Simulation summary

harmonic transition-state theory on RPBE//rev-vdW-DF2 predicts that cyclo[CH(O)CH2CH2CHCHCH]* + O* → cyclo[CH(O)CH2CHCHCHCH]* + OH* on Mo(110) has a log10 of the forward reaction rate per site in s⁻¹ at unit coverages and 200 °C of -2.4, a log10 of the forward reaction rate per site in s⁻¹ at unit coverages and 300 °C of 0.2, a log10 of the forward reaction rate per site in s⁻¹ at unit coverages and 400 °C of 2.1 and a log10 of the reverse rate constant in s⁻¹ at 300 °C, per site at unit coverages of 6.3. r2SCAN ΔSCF on r2SCAN+rVV10 geometries predicts that an N atom (in C6H18HfN3; bonded to 2 C and Hf; N-C 1.45 Å, N-Hf 2.07 Å) of the adsorbed product of the step N-H* + Hf(NMe2)4 → N-Hf(NMe2)3* + HNMe2 on amorphous Si3N4 with 4.3 NH2 and 4.3 NH per nm² (coverage 0.86 per nm²) (remark: not checked against measurements; one small patch, and a learned potential made the glass; the surface is metastable, as it has a lower form; the product may have lower forms) has a N 1s binding energy minus that of N bonded to 2 C and one Hf in Hf(NMe2)4 gas of -1.10 eV, an initial-state N 1s binding energy shift (vs. N bound to 2 C and Hf in gaseous TDMAH) of -0.23 eV and a core-hole screening contribution to the N 1s core-level shift with respect to N bound to 2 C and Hf in gas-phase TDMAH of -0.87 eV. r2SCAN-D4//PBE0-D3(BJ) gives the gas-phase reaction Ti(NCO)4 → Ti(NCO)3 + NCO (remark: not checked against measurements) a BDE_298 of 420.9 kJ/mol. RPBE//r2SCAN+rVV10 gives the reaction P (adatom) + Sb (top layer) → P (top layer) + Sb (adatom) (an adatom's exchange into the top layer) on adsorbate-free GaSb(110) (in-plane supercell area 1.58 nm²) (remark: not checked against measurements) a reaction energy (negative = exothermic) of -0.22 eV.